Calculated properties

| crystal | space group | case | method | remark | result |
|---|---|---|---|---|---|
| atomic H adsorbed on Ir(211) precovered with 2.2 hfac per nm² | - | 1.82 nm² cell, hfac: hexafluoroacetylacetonate | r²SCAN+rVV10//rev-vdW-DF2 | the same calculation in rev-vdW-DF2 missed its lab check on clean surfaces | formation energy (against H2(g)) -0.73 eV |
| COOH adsorbed on Ru(0001) precovered with 4.9 C2H5 per nm² | - | 1.02 nm² cell | r²SCAN+rVV10//rev-vdW-DF2 | the same calculation in rev-vdW-DF2 missed its lab check on clean surfaces; the layer has a lower arrangement that the search missed; the search may have missed a lower arrangement of the layer | formation energy (against H2O(g), CH4(g) and H2(g)) 1.06 eV; change in adsorption energy from the clean surface (positive if weaker) -0.05 eV |
| H interstitial near where Al₂SiO₅ meets the (0001) face of GaN | - | 1.8 Å on the Al₂SiO₅ side of interface 1 (Ga-face GaN(0001)/a-Al₂SiO₅), bonded to 1 O at charge +1 and 1 Si at charge -1, EF = VBM(GaN), reservoir: H₂ molecules | HSE06 | one site in one model; includes a wider rearrangement of the stack; not converged with the cell's size; not checked against measurements | formation energy (charge -1) 3.09 eV |
| oxygen vacancy near the a-La₂O₃/a-SiO₂ interface | - | 1.6 Å deep in a-SiO₂ from interface 1, bonded to 2 Si, for EF at the valence band edge of a-La₂O₃ and O₂ molecules as the reservoir | HSE06 | one site in one model; not checked against measurements | formation energy (charge 0) 5.51 eV |
| Ni(CH3NC(CH3)NCH2) adsorbed on Al-terminated NiAl(100) | - | - | optB88-vdW//rev-vdW-DF2 | the same calculation in rev-vdW-DF2 missed its lab check | formation energy (against Ni(s), CH4(g), NH3(g) and H2(g)) 1.72 eV |
| H_i near the SiO₂/4H-SiC(11̄00) interface | - | 1.8 Å into the 4H-SiC from interface 2, bonded to 1 Si at charge +1, bonded to 1 Si at charge -1, Fermi level at the VBM of 4H-SiC, against H2 molecules | r2SCAN | one site in one model; the defect moves or rebonds away from this site; not checked against measurements | formation energy (charge +1) 0.74 eV |
| oxygen interstitial near the interface between monoclinic ZrO₂(001) and amorphous SiO₂ | - | 4.1 Å into the amorphous SiO2 from interface 1, bonded to 2 Si at charge 0, bonded to 2 Si at charge -2, Fermi level at the VBM of monoclinic ZrO2, against O2 molecules | HSE06 | one site in one model; the defect moves or rebonds away from this site; not checked against measurements | formation energy (charge 0) 1.27 eV; formation energy (charge -1) 4.82 eV |
| SiClI₂ surface species on NiSi(010) with Ni and Si in the outermost layer (axis lengths b < a < c) | - | - | rev-vdW-DF2 | this method missed its lab check | formation energy (against HCl(g), SiH4(g), HI(g) and H2(g)) -3.74 eV |
| CH₃O-precovered (7.8 nm⁻²), Si-terminated NbSi₂(101̄2) with adsorbed SiHCl₂ | - | 1.53 nm² surface supercell | r²SCAN+rVV10//rev-vdW-DF2 | the same calculation in rev-vdW-DF2 missed its lab check on clean surfaces; the surface itself rearranges | formation energy (against HCl(g), SiH4(g) and H2(g)) -1.07 eV; change in adsorption energy from the clean surface (positive if weaker) 1.50 eV |
| Cu(C₂H₄) adsorbate on Al/Cu-terminated η2-CuAl(001) slab (axes b < c < a) | - | - | r²SCAN+rVV10//rev-vdW-DF2 | the same calculation in rev-vdW-DF2 missed its lab check | formation energy (against Cu(s), CH4(g) and H2(g)) 1.88 eV |
| TiSi₂ | Cmcm, no. 63 | V(Ti)× defect, chemical potentials bounded by the elemental phases or spontaneous vacancy formation, competing compounds not considered | PBEsol on r²SCAN geometries | not checked against measurements | formation energy (Ti-rich) 2.94 eV; formation energy (Si-rich) 0.93 eV |
| HfH(cyclo[CCHCHCHCH])Cl adsorbed on Hf/N-terminated HfN(100) | - | - | rev-vdW-DF2 | this method missed its lab check | formation energy (against Hf(s), CH4(g), HCl(g) and H2(g)) 1.00 eV |
| CCHCCCHCHCC/Rh(100) | - | - | optB88-vdW//rev-vdW-DF2 | the same calculation in rev-vdW-DF2 missed its lab check | formation energy (against CH4(g) and H2(g)) 8.43 eV |
| interstitial-type O defect near the boundary of non-crystalline HfO₂ on non-crystalline InGa₃Zn₂O₈ | - | 0.0 Å into the amorphous HfO2 from interface 2, bonded to 2 O at charge +2, bonded to 2 Hf + 1 In + 1 Zn at charge -2, Fermi level at the VBM of amorphous InGa3Zn2O8, against O2 molecules | r2SCAN | one site in one model; includes a wider rearrangement of the stack; the defect moves or rebonds away from this site; not converged with the cell's size; not checked against measurements | formation energy (charge -1) 1.38 eV; formation energy (charge -2) 2.03 eV |
| oxygen vacancy near the a-Y₂O₃/a-SiO₂ interface | - | 1.3 Å deep in amorphous Y₂O₃ measured from interface 1, site bonded to 4 Y atoms, Fermi level at its own VBM, O₂ molecules as reservoir | HISS | one site in one model; not checked against measurements | formation energy (charge +1) 2.29 eV; formation energy (charge 0) 7.10 eV |
| ScAl | Pm3̄m, no. 221 | V(Sc)× defect | optB86b-vdW on r²SCAN geometries | not checked against measurements | formation energy (against bulk Sc) 1.15 eV |